Simulation summary

With r2SCAN with HSE06 band edges, we obtain for a magnesium monovacancy in trigonal CdMg$_2$O$_3$ (P$\bar{3}$m1) (in the growth that favours it most) a formation energy for E$_F$ in the middle of the band gap of 2.86 eV.
With HSE06, we obtain for monoclinic Al$_4$GeO$_8$(001) surface (C2/m) (O-terminated, with Al beneath, from the bulk band edges) an E$_{vac}$ − E$_{VBM}$ of 9.24 eV.
Calculations on a neutral titanium monovacancy in orthorhombic VTi$_3$N$_4$ (Cmmm) (site 2a at 0 0 0, Ti-rich) with r²SCAN yield a defect formation energy (no ionic relaxation) of 4.17 eV and a total magnetic moment change ΔM of 1 μ_B.
Calculations on a Ca self-interstitial in paralstonite Ba₀.₅Ca₀.₅CO₃ with HSE06 (remark: further charges may be stable) yield a transition level ε(2+/0) measured from the VBM of 3.81 eV and a transition level ε(2+/0) measured down from the CBM of 2.29 eV.
With HSE06, we obtain for triclinic MnNa$_2$P$_2$O$_7$(001) surface (P$\bar{1}$) (NaO-terminated, with P beneath, from the bulk band edges) an E$_{vac}$ − E$_{VBM}$ of 5.14 eV.
Calculations on B2 BePd(110) surface (BePd-terminated, with BePd beneath) with r²SCAN yield a vacuum work function of 5.07 eV.
Calculations on O vacancy in BaWTeO5F2 (P21/c) (site 4e at 0.29 0.51 0.41) with r2SCAN with HSE06 band edges (remark: further charges may be stable) yield a free-to-bound emission linewidth at room temperature (electron capture in charge state +1) of 0.70 eV.
With r2SCAN+rVV10 with HSE06 band edges, we obtain for Ta on Mo's site in 3R-MoTe2 (R3m) (in the growth that favours it most) a formation energy for E$_F$ in the middle of the band gap of -0.19 eV.
With r2SCAN with HSE06 band edges, we obtain for the erbium self-interstitial in rhombohedral ErKO$_2$ (R$\bar{3}$m) (remark: further charges may be stable) a ZPL energy for hole capture by the +2 charge state of 4.24 eV, a lattice reorganization energy λ (h⁺ capture, initial q = +2) of 1.25 eV, a mean phonon energy ħω for hole capture at q = +2 of 46 meV, a Huang–Rhys factor (lower bound) for hole capture in the +2 charge state of 27.0, a classical barrier for nonradiative hole capture in charge state +2 of 1.80 eV and a luminescence peak if a centre of charge +2 captures a hole radiatively of 3.00 eV.
With r2SCAN+rVV10, we obtain for orthorhombic VPbO$_3$Cl (Pnma) an E$_{exf}$ of 38.6 meV Å⁻², an energy cost per atom of exfoliating a layer of 120 meV per atom and an E$_{exf}$ (unrelaxed layer) of 47.3 meV Å⁻².
Calculations on interstitial Cl in Ca(OH)Cl (P63mc) with HSE06 yield a transition level ε(+/0) measured from the VBM of 2.08 eV, a transition level ε(+/0) measured down from the CBM of 4.82 eV, a transition level ε(0/−) measured from the VBM of 2.09 eV and a transition level ε(0/−) measured down from the CBM of 4.80 eV.
With r²SCAN, we obtain for a self-trapped hole polaron in gamma-orthorhombic B (remark: no self-trapped carrier was found) a trapping energy E$_{trap}$ of 0.00 eV.
Calculations on tetragonal AlCuGeSe$_4$(001) surface (I$\bar{4}$) (terminated by half a plane of Al, with 2 Se beneath, from the bulk band edges) with HSE06 yield an E$_{vac}$ − E$_{VBM}$ of 6.20 eV.
Calculations on the (11-1) surface of PdAu2F8 (P21/c) (ending in half a plane of F over F (out of AuF), Au (out of AuF), half a plane of F and F, from the bulk band edges) with HSE06 yield an E$_{vac}$ − E$_{CBM}$ of 6.46 eV.
Calculations on cubic Al$_{18}$Ta$_2$Mg$_3$(100) surface (Fd$\bar{3}$m) (MgAl$_4$-terminated, with 2 Al beneath and, on the other side, terminated by 2 Al, with 4 Al beneath) with r²SCAN yield a surface energy averaged over both terminations of 1.30 J m-2 and an azimuthally averaged mean surface stress (tensile > 0) of 0.9 N/m.
Calculations on the aluminum self-interstitial in cubic AlN (F$\bar{4}$3m) with r2SCAN with HSE06 band edges (remark: further charges may be stable) yield a ZPL energy for hole capture by the +2 charge state of 3.66 eV, a lattice reorganization energy λ (h⁺ capture, initial q = +2) of 0.32 eV, a mean phonon energy ħω for hole capture at q = +2 of 77 meV, a Huang–Rhys factor (lower bound) for hole capture in the +2 charge state of 4.2, a classical barrier for nonradiative hole capture in charge state +2 of 8.69 eV and a luminescence peak if a centre of charge +2 captures a hole radiatively of 3.34 eV.
With r²SCAN, we obtain for tetragonal Bi$_2$EuO$_4$I(001) surface (P4/mmm) (terminated by half a plane of I, with Bi beneath) an out-of-plane displacement of outer iodine atoms (positive away from the slab centre) of -0.17 angstrom.
Calculations on N on O's site in Mg2HfO4 (C2/m) (site 4i at 0.45 0 0.21) with r2SCAN with HSE06 band edges yield an E$_{ZPL}$ (electron capture, initial charge 0) of 3.13 eV, a Franck–Condon shift for electron capture at charge 0 of 1.57 eV, an average phonon energy for electron capture in charge state 0 of 53 meV, a Huang–Rhys factor (lower bound) for electron capture in the 0 charge state of 29.8, a classical energy barrier to non-radiative electron capture by the defect in charge state 0 of 0.39 eV and a peak photon energy emitted if electron capture by the 0 charge state is radiative of 1.56 eV.
Calculations on a neutral antimony monovacancy in cubic Al$_3$InSb$_4$ (P$\bar{4}$3m) (Sb-rich) with r2SCAN+rVV10 yield a formation enthalpy of 3.52 eV.
Calculations on monoclinic Al$_2$GaTe$_3$ (C2/m) with r2SCAN+rVV10 yield a cell volume per atom of 31.2 Å3/atom.
Calculations on phosphorus-site germanium in tetragonal Cu$_4$SiP$_8$ (I4$_1$/a) (site 16f at 0.15 0.48 0.1, in the growth that favours it most) with r2SCAN with HSE06 band edges yield a formation energy for E$_F$ in the middle of the band gap of 0.42 eV.
Calculations on Pm on Tb's site in Cs3Tb2DyS6 (C2/m) (in the growth that favours it most) with r2SCAN+rVV10 with HSE06 band edges yield a formation energy for E$_F$ in the middle of the band gap of 0.01 eV.
With HSE06, we obtain for monoclinic In$_5$Y$_3$S$_{12}$(10$\bar{1}$) surface (P2$_1$/m) (terminated by half a plane of Y, with InS beneath, from the bulk band edges) an E$_{vac}$ − E$_{CBM}$ of 3.99 eV.
Calculations on the (110) surface of Cs3MnF7 (P4/mbm) (ending in half a plane of Cs2F2 over Cs, from the bulk band edges) with r2SCAN+U yield an E$_{vac}$ − E$_{VBM}$ of 5.93 eV.